Within HSE06+D3, P2Te3 [R-3m] is found to have a magnetization M of 0.00 μB/atom.
Within DFT (r2SCAN), the titanium rhodium carbide Ti3RhC2 [No. 194] is found to have a magnetization M of 0.00 μB/atom.
Mn3Ga4 intermetallic [No. 123] was studied in DFT (r2SCAN), where its magnetization M equals 0.50 μB/atom.
Within r2SCAN+rVV10, Ti2NbPd intermetallic [No. 225] (remark: the magnetic order is undecided) is found to have a magnetization M of 0.04 μB/atom.
Li2Mg2Ag5 intermetallic [No. 2] was studied in DFT (r2SCAN), where its magnetization M equals 0.00 μB/atom.
Within DFT (r2SCAN), the neodymium rhodium telluride Nd6RhTe5 [No. 12] (remark: 4f moments left out; the magnetic order is undecided) is found to have a magnetization M of 0.09 μB/atom.
Within DFT (r2SCAN), the calcium lutetium sulfide CaLu2S4 [No. 62] is found to have a magnetization M of 0.00 μB/atom.
ordered MgTe0.25Se0.75 [No. 31] was studied in DFT (r2SCAN), where its magnetization M equals 0.00 μB/atom.